Compound & Space group & System & Functional & Remark & Result \\
\hline
Au$_{2}$CuSn & C2/m & P = 0.5 GPa & PBEsol & doubtful & average nearest-neighbor distance at the 3-coordinate Au site 2.701 angstrom \\
RuNbO$_{4}$ & Cmmm & - & rSCAN & doubtful: it includes the strain energy of another functional's geometry & ΔE$_{f}$ -2.0 eV atom⁻¹ \\